PBEsol run on HgIn2Se2 in R-3m (remark: doubtful: it relaxed to a cell whose proportions differ from the given one's by over 8%) finished: elastic Debye temperature = 127.5 K
PBEsol run on rhombohedral MgTaN₂ in R3̄m finished: elastic Debye temperature = 626.5 K
HSE12+SOC run on Ba2Sr2Bi2O in I4/mmm finished: elastic Debye temperature = 196.2 K
LDA run on tetragonal NaLiTe in P4/nmm finished: elastic Debye temperature = 241.0 K
PBEsol run on hexagonal AuPd in P6̄m2 finished: elastic Debye temperature = 236.3 K
PBEsol run on Nb2VZn in P4/mmm finished: elastic Debye temperature = 308.8 K
r2SCAN run on tetragonal ScZrGa in I4mm finished: elastic Debye temperature = 337.6 K
PBEsol run on tetragonal Cs₂SnCl₂I₂ in I4/mmm finished: elastic Debye temperature = 121.4 K
PBEsol run on BaInCu2 in R3m finished: elastic Debye temperature = 169.2 K
HISS run on tetragonal Sr₂CuAg in P4/mmm finished: elastic Debye temperature = 180.1 K
PBEsol run on tetragonal MoPt₂Al in P4/mmm finished: elastic Debye temperature = 360.1 K
PET-OMAD-S (machine-learned potential) run on orthorhombic AlBN₂ in Pmn2₁ finished: elastic Debye temperature = 1181 K